compound & system & theory & remark & result \\
\hline
a free-standing (101) film of 8 cation layers cut from tetragonal (P42/nmc) Hf0.5Zr0.5O2 & indexed on a 3.6 × 3.6 × 5.2 Å cell, Hf and Zr in alternate planes, with 4 H2O taken up on each face per 45 Å² cell & r²SCAN+rVV10 & not checked against measurements; sensitive to the arrangement of H & unsigned vacuum potential jump ΔV$_{vac}$ between opposite faces 0.02 eV; Δ(E$_{vac}$ − E$_{VBM}$) relative to the bare film (bulk VBM, mean of the two faces) -1.82 eV \\
slab model of the antipolar orthorhombic Pbca HfO$_{2}$ (211) surface (free-standing, 5 cation layers) & planes indexed using lattice constants 10.0, 5.2, 5.0 Å, after adsorption of 8 H$_{2}$O on each face of the 89 Å² cell & PBEsol on r²SCAN+rVV10 geometries & not checked against measurements; some molecules are loosely bound and turn easily; sensitive to the arrangement of H & unsigned vacuum potential jump ΔV$_{vac}$ between opposite faces 0.01 eV \\
m-ZrO$_{2}$ (-101) slab in vacuum (P21/c, 8 cation layers) & 4 H$_{2}$O adsorbed on each surface per 35 Å² cell & PBEsol on r²SCAN+rVV10 geometries & not checked against measurements; some molecules are loosely bound and turn easily; sensitive to the arrangement of H & unsigned vacuum potential jump ΔV$_{vac}$ between opposite faces 0.00 eV \\
C2/m β-Ga$_{2}$O$_{3}$ as a free-standing (010) film of 10 cation layers & planes indexed using lattice constants 12.2, 3.0, 5.8 Å, after adsorption of 3 HCl on each face of the 69 Å² cell & r²SCAN+rVV10 & not checked against measurements; sensitive to the arrangement of H & unsigned vacuum potential jump ΔV$_{vac}$ between opposite faces 0.38 eV \\
anatase TiO$_{2}$ (101) (bulk I41/amd, free-standing slab, 4 cation layers) & 2×1 cell of area 39 Å², 2 O on each side replaced one-for-one with NH & PBEsol on r²SCAN+rVV10 geometries & not checked against measurements; sensitive to the arrangement of H & unsigned vacuum potential jump ΔV$_{vac}$ between opposite faces 0.01 eV \\
unsupported ultrathin film of alpha-phase Al$_{2}$O$_{3}$ (corundum, R-3c) consisting of 8 cation layers parallel to (0001) & planes indexed using lattice constants 4.8, 4.8, 13.0 Å, after adsorption of 1 NH$_{3}$ on each face of the 20 Å² cell & r²SCAN+rVV10 & not checked against measurements; sensitive to the arrangement of H & unsigned vacuum potential jump ΔV$_{vac}$ between opposite faces 0.00 eV; Δ(E$_{vac}$ − E$_{VBM}$) relative to the bare film (bulk VBM, mean of the two faces) -3.92 eV \\